Simulation summary

- amorphous Ta2O5 with 4.7 OH per square nanometre, following O-H* + MoF6 → O-MoF5* + HF, reaction MoF5* + H2 → MoHF4* + HF, surface cell area 1.27 nm², p = 10 Pa: transition-state theory on r2SCAN+rVV10 (remark: not checked against measurements; a lower path may exist; one patch of a glass that a learned potential made; the precursor's own reaction is doubtful; the slab has a lower form) Arrhenius activation energy at 250 °C, relative to the adsorbed state 1.37 eV, log10 of the frequency factor for reaction of the adsorbed molecule in s⁻¹ at 250 °C 9.8, log10(k/s⁻¹) from the adsorbed state at 250 °C -3.4, log10 of the backward rate constant (s⁻¹) at 250 °C 10.7, lg of the reactive collision probability at the surface at 250 °C -16.3
- clean Cu(111) surface, reaction WCl5 → WCl4* + Cl*, surface cell area 0.88 nm², p = 10 Pa: transition-state theory on r2SCAN+rVV10 (remark: this method missed its lab check on sticking probabilities) Arrhenius activation energy at 250 °C, relative to the adsorbed state 0.23 eV, log10 of the frequency factor for reaction of the adsorbed molecule in s⁻¹ at 250 °C 12.7, log10(k/s⁻¹) from the adsorbed state at 250 °C 10.5, log10 of the backward rate constant (s⁻¹) at 250 °C 8.1, log10(forward TOF / s⁻¹) at 250 °C, without the back reaction 4.1
- SiO2(101) (α-cristobalite, OCH3 coverage 4.9 nm⁻²), reaction OMe* + SiMe3(NMe2) → NMe2* + SiMe3(OMe) (SiMe3(NMe2) = (dimethylamino)trimethylsilane), surface cell area 1.63 nm², p = 10 Pa: transition-state theory on rev-vdW-DF2//r2SCAN+rVV10 (remark: this method missed its lab check on sticking probabilities; a lower, reacted state exists) Arrhenius activation energy at 250 °C, relative to the adsorbed state 1.88 eV, log10(k/s⁻¹) from the adsorbed state at 250 °C -9.4, log10 of the backward rate constant (s⁻¹) at 250 °C -9.4, lg of the reactive collision probability at the surface at 250 °C -24.4
- amorphous HfO2 surface with an OH density of 6.7 nm⁻², reaction O-H* + Hf(NMe2)4 → O-Hf(NMe2)3* + HNMe2 (Hf(NMe2)4 = tetrakis(dimethylamido)hafnium), surface cell area 1.19 nm², p = 10 Pa: transition-state theory on rev-vdW-DF2//r2SCAN+rVV10 (remark: this method missed its lab check on sticking probabilities; a lower path may exist; includes a rearrangement of the surface; one patch of a glass that a learned potential made; with estimated vibrations) Arrhenius activation energy at 250 °C, relative to the adsorbed state 0.12 eV, log10(k/s⁻¹) from the adsorbed state at 250 °C 10.9
- clean W(110) surface, reaction Ru(EtCp)2 → C14H17Ru* + H* (by C-H scission; Ru(EtCp)2 = bis(ethylcyclopentadienyl)ruthenium) at a full inhibitor layer of 3-hexyne (bound by hexyne → C6H9* + ½ H2; 3.4 per nm²), less one molecule per cell,, surface cell area 1.48 nm², p = 10 Pa: transition-state theory on optB88-vdW//r2SCAN+rVV10 (remark: not checked against measurements; with estimated vibrations) Arrhenius activation energy at 250 °C, relative to the adsorbed state 0.83 eV, log10(k/s⁻¹) from the adsorbed state at 250 °C 4.6, log10 of the backward rate constant (s⁻¹) at 250 °C 1.0, lg of the reactive collision probability at the surface at 250 °C -4.4
- bare Mo(110), reaction [C5H7O2]* + Mo(cht)(CO)3 → [C5H7O2]Mo(cht)(CO)2* + CO (Mo(cht)(CO)3 = tricarbonyl(cycloheptatriene)molybdenum) at a full inhibitor layer of acetylacetone (enol) (bound by Hacac → C5H7O2* + ½ H2; 3.3 per nm²), 1.54 nm² cell, gas at 10 Pa: transition-state theory on r2SCAN+rVV10 (remark: not checked against measurements; an unconfirmed saddle; with estimated vibrations) Arrhenius activation energy at 250 °C, relative to the adsorbed state 2.13 eV, log10 of the frequency factor for reaction of the adsorbed molecule in s⁻¹ at 250 °C 9.7, log10(k/s⁻¹) from the adsorbed state at 250 °C -10.8, log10 of the backward rate constant (s⁻¹) at 250 °C 12.0, lg of the reactive collision probability at the surface at 250 °C -23.3
- O-terminated TiN(111) with 1 ML O on the sites of the next N layer and H on 1/3 of the O atoms, reaction O-H* + MoOF4 → O-MoOF3* + HF, surface cell area 0.93 nm², p = 10 Pa: transition-state theory on optB88-vdW//r2SCAN+rVV10 (remark: r2SCAN+rVV10 missed its lab check on sticking probabilities; crowded by its periodic images; the adsorbed molecule is an ion; with estimated vibrations) Arrhenius activation energy at 250 °C, relative to the adsorbed state 0.31 eV, log10(k/s⁻¹) from the adsorbed state at 250 °C 9.3
- amorphous Si3N4 with 4.3 NH2 and 4.3 NH per nm², reaction N-H* + Si2H6 → N-SiH2(SiH3)* + H2, 1.16 nm² cell, gas at 10 Pa: transition-state theory on rev-vdW-DF2//r2SCAN+rVV10 (remark: this method missed its lab check on sticking probabilities; a lower path may exist; its edge-sharing tetrahedra may be unusually reactive; one patch of a glass that a learned potential made; the slab has a lower form) Arrhenius activation energy at 250 °C, relative to the adsorbed state 1.21 eV, log10(k/s⁻¹) from the adsorbed state at 250 °C -0.2, log10 of the backward rate constant (s⁻¹) at 250 °C -5.3, lg of the reactive collision probability at the surface at 250 °C -12.8
- amorphous Al2O3 surface with an OH density of 7.2 nm⁻², reaction O-H* + GaCl3 → O-GaCl2* + HCl, surface cell area 1.11 nm², p = 10 Pa: transition-state theory on rev-vdW-DF2//r2SCAN+rVV10 (remark: this method missed its lab check on sticking probabilities; includes a surface proton's move; one patch of a glass that a learned potential made; other bonds change too; the saddle covers only part of the step; the slab has a lower form; with estimated vibrations) Arrhenius activation energy at 250 °C, relative to the adsorbed state 1.21 eV, log10(k/s⁻¹) from the adsorbed state at 250 °C 0.1
- clean Pt(111) surface, reaction Ru(chd)(CO)3 → C9H7O3Ru* + H* (by C-H scission; Ru(chd)(CO)3 = tricarbonyl(1,3-cyclohexadiene)ruthenium), surface cell area 1.07 nm², p = 10 Pa: transition-state theory on rev-vdW-DF2//r2SCAN+rVV10 (remark: this method missed its lab check on sticking probabilities; its electronic state is in doubt; the adsorbed molecule has a nearly broken bond; with estimated vibrations) Arrhenius activation energy at 250 °C, relative to the adsorbed state 0.60 eV, log10(k/s⁻¹) from the adsorbed state at 250 °C 7.3
- clean Ru(0001) surface, reaction Ru(EtCp)(NC4H4) → C11H12NRu* + H* (by C-H scission; Ru(EtCp)(NC4H4) = (ethylcyclopentadienyl)(pyrrolyl)ruthenium) at a full inhibitor layer of aniline (bound by aniline → C6H6N* + ½ H2; 1.9 per nm²), surface cell area 1.57 nm², p = 10 Pa: transition-state theory on rev-vdW-DF2//r2SCAN+rVV10 (remark: not checked against measurements; a spectator ligand has slipped on or left its metal; the inhibitors move aside, over an unknown barrier; with estimated vibrations) Arrhenius activation energy at 250 °C, relative to the adsorbed state 0.71 eV, log10(k/s⁻¹) from the adsorbed state at 250 °C 6.3, lg of the reactive collision probability at the surface at 250 °C 0.0
- 4H-SiC(0001) with 1 ML of H (one atop each surface Si), reaction Si-H* + MoO2Cl2 → Si-(MoO2Cl2·H)*, surface cell area 0.98 nm², p = 10 Pa: transition-state theory on ωB97M-V//r2SCAN+rVV10 (remark: r2SCAN+rVV10 missed its lab check on sticking probabilities; on the hexagonally stacked one of this polytype's two terraces) Arrhenius activation energy at 250 °C, relative to the adsorbed state 1.18 eV, log10(k/s⁻¹) from the adsorbed state at 250 °C 0.2, log10 of the backward rate constant (s⁻¹) at 250 °C -4.0, log10(forward TOF / s⁻¹) at 250 °C, without the back reaction -9.4
- bare C54 TiSi2(001) surface, reaction Ru(dmpd)2 → C14H21Ru* + H* (by C-H scission; Ru(dmpd)2 = bis(2,4-dimethylpentadienyl)ruthenium), surface cell area 1.57 nm², p = 10 Pa: transition-state theory on rev-vdW-DF2//r2SCAN+rVV10 (remark: this method missed its lab check on sticking probabilities; a higher saddle may lie on the way; crowded by its periodic images; includes a rearrangement of the surface; other bonds change too; the adsorbed molecule has a nearly broken bond; the slab has a lower form) Arrhenius activation energy at 250 °C, relative to the adsorbed state 0.99 eV, log10(k/s⁻¹) from the adsorbed state at 250 °C 2.1
- Cu2O(100) with 5.6×10¹⁴ cm⁻² bridging OH (copper native oxide model), reaction O-H* + WCl5 → O-WCl4* + HCl, surface cell area 1.43 nm², p = 10 Pa: transition-state theory on optB88-vdW//r2SCAN+rVV10 (remark: r2SCAN+rVV10 missed its lab check on sticking probabilities; a lower, reacted state exists; an electron probably moves on adsorption; includes a rearrangement of the surface; with estimated vibrations) Arrhenius activation energy at 250 °C, relative to the adsorbed state 0.28 eV, log10(k/s⁻¹) from the adsorbed state at 250 °C 10.7
- NH2/NH3-terminated AlN(0001), with NH2 on 3/4 and NH3 on 1/4 of the topmost Al atoms, reaction N-H* + Hf(MeCp)2Me2 → N-Hf(MeCp)2Me* + CH4 (with that N pulled off the surface in the product's settled form, so that the unit has no bond to the surface; Hf(MeCp)2Me2 = dimethylbis(methylcyclopentadienyl)hafnium), surface cell area 1.00 nm², p = 10 Pa: transition-state theory on optB88-vdW//r2SCAN+rVV10 (remark: r2SCAN+rVV10 missed its lab check on sticking probabilities; the polar slab has an unscreened field; the saddle covers only part of the step) Arrhenius activation energy at 250 °C, relative to the adsorbed state 2.06 eV, log10(k/s⁻¹) from the adsorbed state at 250 °C -8.4, lg of the reactive collision probability at the surface at 250 °C -17.8
- Si(100)-(2×1), with one H on each dimer atom, reaction Si-H* + Ru(C6H6)(chd) → Si-Ru(chd)(C6H6·H)* (Ru(C6H6)(chd) = (benzene)(1,3-cyclohexadiene)ruthenium), 1.18 nm² cell, gas at 10 Pa: transition-state theory on optB88-vdW//r2SCAN+rVV10 (remark: r2SCAN+rVV10 missed its lab check on sticking probabilities; a higher saddle may lie on the way; a lower path may exist; an unconfirmed saddle) Arrhenius activation energy at 250 °C, relative to the adsorbed state 0.86 eV, log10(k/s⁻¹) from the adsorbed state at 250 °C 4.5, log10 of the backward rate constant (s⁻¹) at 250 °C 7.4, log10(forward TOF / s⁻¹) at 250 °C, without the back reaction -2.6
- hydroxylated m-ZrO2(-111) with 4.5 bridging OH/nm², reaction Mo(C6H6)2 → Mo(C6H6)* + C6H6, surface cell area 1.33 nm², p = 10 Pa: transition-state theory on rev-vdW-DF2//r2SCAN+rVV10 (remark: this method missed its lab check on sticking probabilities; a lower path may exist; from a constrained structure, not a true saddle; with estimated vibrations) Arrhenius activation energy at 250 °C, relative to the adsorbed state 2.22 eV, log10(k/s⁻¹) from the adsorbed state at 250 °C -9.1
- amorphous TiO2 surface with an OH density of 4.1 nm⁻², reaction O-H* + Hf(MeCp)2Me2 → O-Hf(MeCp)2Me* + CH4 (Hf(MeCp)2Me2 = dimethylbis(methylcyclopentadienyl)hafnium), surface cell area 1.46 nm², p = 10 Pa: transition-state theory on ωB97M-V//r2SCAN+rVV10 (remark: r2SCAN+rVV10 missed its lab check on sticking probabilities; one patch of a glass that a learned potential made) Arrhenius activation energy at 250 °C, relative to the adsorbed state 0.38 eV, log10(k/s⁻¹) from the adsorbed state at 250 °C 8.2, log10 of the backward rate constant (s⁻¹) at 250 °C -11.6, lg of the reactive collision probability at the surface at 250 °C 0.0